DFT results

1. BaPtAl₂ in Cmcm, no. 63, neutral vacant Ba site, 32-site supercell, all Δμ = 0 relative to the elemental phases: r2SCAN+SOC ΔEf 2.44 eV
2. K2Na2SeTe in P4mm: PET-OMat-S (machine-learned potential) modulus of rigidity (Hill average) 10.32 GPa, Young's modulus (Voigt–Reuss–Hill average) 25.97 GPa, second-order elastic constant C11 34.39 GPa, second-order elastic constant C12 5.16 GPa, second-order elastic constant C13 13.05 GPa, second-order elastic constant C33 30.00 GPa